Calculations on Ti5B2O3 (space group Cmmm) with r2SCAN meta-GGA yield a shear modulus G of 107 GPa and a tensile modulus of 275 GPa. Calculations on Re$_3$GeAs$_6$ (space group I4/mmm, No. 139) with r2SCAN+rVV10 yield a shear modulus G of 124 GPa and a tensile modulus of 304 GPa. Calculations on CeTaNb$_2$C$_4$ (space group R-3m, No. 166) with r2SCAN meta-GGA yield a shear modulus G of 175 GPa and a tensile modulus of 429 GPa. With r2SCAN meta-GGA, we obtain for B1 erbium monoarsenide a shear modulus G of 62 GPa and a tensile modulus of 149 GPa. Calculations on CeTi2O6 (space group C2/m) with r2SCAN+U yield a shear modulus G of 65 GPa and a tensile modulus of 170 GPa. With r2SCAN meta-GGA, we obtain for Ba$_3$PO$_4$N (space group P2$_1$/c, No. 14) a shear modulus G of 31 GPa and a tensile modulus of 81 GPa. Calculations on AgAsS$_2$ (space group P-1, No. 2) with GGA-PBEsol yield a shear modulus G of 11 GPa and a tensile modulus of 29 GPa. With r2SCAN meta-GGA, we obtain for orthorhombic LaCrB4 (space group Pbam) a shear modulus G of 160 GPa and a tensile modulus of 370 GPa. Calculations on ZnInAsTe (space group R3m, No. 160) with r2SCAN+rVV10 yield a shear modulus G of 26 GPa and a tensile modulus of 67 GPa. With r2SCAN meta-GGA, we obtain for La$_4$Ti$_{26}$N$_{39}$ (space group P1, No. 1) a shear modulus G of 81 GPa and a tensile modulus of 207 GPa. With r2SCAN meta-GGA, we obtain for Ac$_2$Si$_2$S$_7$ (space group P2$_1$/c, No. 14) a shear modulus G of 18 GPa and a tensile modulus of 47 GPa. Calculations on Ta$_3$MoNi$_2$ (space group Fmm2, No. 42) with r2SCAN meta-GGA yield a shear modulus G of 114 GPa and a tensile modulus of 295 GPa. With r2SCAN meta-GGA, we obtain for LaCoAl (space group Pnma, No. 62) a shear modulus G of 25 GPa and a tensile modulus of 64 GPa. Calculations on BiRhSe (space group P213) with r2SCAN+rVV10 yield a shear modulus G of 64 GPa and a tensile modulus of 163 GPa. With r2SCAN meta-GGA, we obtain for BaCoGaGe$_2$ (space group I4mm, No. 107) a shear modulus G of 28 GPa and a tensile modulus of 73 GPa. Calculations on LiCu$_2$TaTe$_4$ (space group P-42m, No. 111) with r2SCAN+rVV10 yield a shear modulus G of 13 GPa and a tensile modulus of 32 GPa. With r2SCAN meta-GGA, we obtain for V2W2AlC3 (space group P63/mmc) a shear modulus G of 128 GPa and a tensile modulus of 328 GPa. Calculations on Sm$_2$YAu$_3$Sb$_4$ (space group I-42d, No. 122) with r2SCAN meta-GGA yield a shear modulus G of 43 GPa and a tensile modulus of 110 GPa. Calculations on BaSc$_6$Se$_9$ (space group P-62m, No. 189) with r2SCAN meta-GGA yield a shear modulus G of 25 GPa and a tensile modulus of 63 GPa. With r2SCAN+rVV10, we obtain for K2PbSnIBrCl4 (space group P-1) a shear modulus G of 7 GPa and a tensile modulus of 18 GPa. Calculations on CaFe2O4-type BaLa$_2$O$_4$ with r2SCAN+rVV10 yield a shear modulus G of 42 GPa and a tensile modulus of 108 GPa. With r2SCAN meta-GGA, we obtain for BeSiO$_3$ (space group Ibam, No. 72) a shear modulus G of 65 GPa and a tensile modulus of 157 GPa. Calculations on aluminum orthotantalate (space group I4$_1$md, No. 109) with r2SCAN+rVV10 yield a shear modulus G of 130 GPa and a tensile modulus of 330 GPa. With r2SCAN meta-GGA, we obtain for Hg$_2$ZnS$_3$ (space group Cmc2$_1$, No. 36) a shear modulus G of 20 GPa and a tensile modulus of 55 GPa. With r2SCAN meta-GGA, we obtain for Li$_{11}$Ga$_4$C$_{24}$ (space group P-3m1, No. 164) a shear modulus G of 70 GPa and a tensile modulus of 171 GPa. With r2SCAN+rVV10, we obtain for Hg2SiTe4 (space group I-4) a shear modulus G of 17 GPa and a tensile modulus of 44 GPa. With r2SCAN meta-GGA, we obtain for Pt$_{19}$Ag$_6$Au$_5$B$_4$ (space group Cm, No. 8) a shear modulus G of 37 GPa and a tensile modulus of 104 GPa. Calculations on AlTi$_{36}$N$_{40}$ (space group P-4, No. 81) with r2SCAN meta-GGA yield a shear modulus G of 187 GPa and a tensile modulus of 459 GPa. Calculations on Tm$_3$B$_5$O$_{12}$ (space group Pmna, No. 53) with r2SCAN meta-GGA yield a shear modulus G of 125 GPa and a tensile modulus of 314 GPa. With r2SCAN+rVV10, we obtain for Sr$_4$SiTeSe (space group I2$_1$2$_1$2$_1$, No. 24) a shear modulus G of 21 GPa and a tensile modulus of 53 GPa. Calculations on Gd6O(CO3)6(OH)4 (space group P3) with r2SCAN meta-GGA yield a shear modulus G of 43 GPa and a tensile modulus of 114 GPa. With r2SCAN meta-GGA, we obtain for Mg$_2$FeTi$_3$N$_6$ (space group P2/m, No. 10) a shear modulus G of 156 GPa and a tensile modulus of 379 GPa.